DFT results

Q: What does r²SCAN give for N_i in monoclinic gallium sesquioxide (net spin 1 μB at charge +2 and 2 μB at charge +1, in a metastable form at charge +2) (remark: this method missed its lab check)?
A: The (+2/+1) double donor level above the valence band is 0.63 eV and the (+2/+1) double donor level below the conduction band is 2.40 eV.

Q: What does HSE06 give for an extra F atom on the surface of free-standing puckered monolayer SnS (remark: one charge is never the lowest in HSE06 (negative U); such values missed their lab check)?
A: The (+1/0) donor level above the valence band is 1.11 eV, the (+1/0) donor level below the conduction band is 1.12 eV, the position of the +1/0 defect transition level relative to E_vac is -4.10 eV, the (0/-1) acceptor level above the valence band is 0.76 eV, the (0/-1) acceptor level below the conduction band is 1.48 eV and the position of the 0/-1 defect transition level relative to E_vac is -4.46 eV.

Q: What does r²SCAN give for Mg_Si in c-elemental silicon (in its lowest form at each charge)?
A: The (0/-1) acceptor level above the valence band is 0.31 eV, the d(E_T − E_V)/dp, 0/-1 level is -3 meV/GPa and the pressure coefficient of the depth of the (0/-1) charge transition level below the conduction band edge is -14 meV/GPa.

Task: estimate the r2SCAN with HSE06 band edges + a polaron self-interaction correction result for Ga_Y in YAG (yttrium aluminium garnet) (remark: the host's gap may be too narrow).
Answer: (+1/0) donor level above the valence band 1.39 eV and (+1/0) donor level below the conduction band 4.87 eV

Q: What does r2SCAN+rVV10+SOC give for V_Mo in free-standing monolayer 2H-MoTe2 (remark: such values missed their lab check)?
A: The (-1/-2) double acceptor level above the valence band is 1.36 eV, the (-1/-2) double acceptor level below the conduction band is -0.33 eV and the position of the -1/-2 defect transition level relative to E_vac is -3.58 eV.

Task: estimate the dielectric-dependent range-separated hybrid r2SCAN result for V_W in free-standing monolayer 2H-WTe2 (remark: such values missed their lab check).
Answer: (+1/0) donor level above the valence band 0.35 eV, (+1/0) donor level below the conduction band 1.55 eV, position of the +1/0 defect transition level relative to E_vac -4.85 eV, (0/-1) acceptor level above the valence band 1.03 eV, (0/-1) acceptor level below the conduction band 0.87 eV and position of the 0/-1 defect transition level relative to E_vac -4.17 eV

Task: estimate the HSE06 result for P_Si in zircon-type hafnium(IV) silicate (net spin 1 μB at charge 0 and 0 μB at charge -1) (remark: one charge is never the lowest (negative U); it has rearranged away from the named sites).
Answer: (0/-1) acceptor level above the valence band 4.78 eV and (0/-1) acceptor level below the conduction band 2.46 eV

Q: What does HSE06 give for Zr on Hf's site in monoclinic HfO2 (P21/c) (in its lowest form at each charge) (remark: not checked against measurements)?
A: The (0/-1) acceptor level above the valence band is 5.58 eV, the d(E_T − E_V)/dp, 0/-1 level is 18 meV/GPa and the pressure coefficient of the depth of the (0/-1) charge transition level below the conduction band edge is -18 meV/GPa.

Q: What does rev-vdW-DF2 give for an interstitial W atom located within the sheet of suspended single-layer Janus 2H-WSSe (remark: the same atoms are lower as another defect; a charge between them is left out, and may be lower; such values missed their lab check)?
A: The (0/-2) transition level above the valence band is 1.97 eV, the (0/-2) transition level below the conduction band is -0.22 eV and the position of the 0/-2 defect transition level relative to E_vac is -3.67 eV.

Task: estimate the r2SCAN+rVV10 with HSE06 band edges result for C_Se in monoclinic diarsenic triselenide (on the 4e site with 2 As neighbours at a mean 2.41 Å) (remark: a lower state may be missing).
Answer: (0/-2) transition level above the valence band 1.56 eV and (0/-2) transition level below the conduction band 0.43 eV

Q: What does DD-RSH-CAM give for Pt_Zr in ferroelectric orthorhombic zirconium(IV) oxide (remark: spin-orbit coupling matters here, and is left out; less sure for a partly filled d or f shell)?
A: The (+1/0) donor level above the valence band is 1.82 eV, the (+1/0) donor level below the conduction band is 4.64 eV, the (-2/-4) transition level above the valence band is 4.63 eV and the (-2/-4) transition level below the conduction band is 1.84 eV.

Task: estimate the rev-vdW-DF2 result for isolated S adatom on an unsupported 1T-ZrS2 monolayer (remark: such values missed their lab check).
Answer: (+2/0) transition level above the valence band -0.19 eV, (+2/0) transition level below the conduction band 1.33 eV, position of the +2/0 defect transition level relative to E_vac -6.79 eV, (0/-2) transition level above the valence band 1.29 eV, (0/-2) transition level below the conduction band -0.16 eV and position of the 0/-2 defect transition level relative to E_vac -5.30 eV